{"compound": "C dangling bond (backed by three C, a C on a Si site of the top layer) with added SH near the interface of SiO2 on the polar faces of 4H-SiC (model 4)", "system": "interface 1 (SiO2 on the silicon face, (0001), of 4H-SiC), 1.1 Å into the 4H-SiC", "method": "TASK", "remark": "one site in one model; shallow levels aren't counted; a lower structure may be missing; its depth differs with its charge", "most stable charge state from the VBM to the CBM of 4H-SiC [e]": 0.00}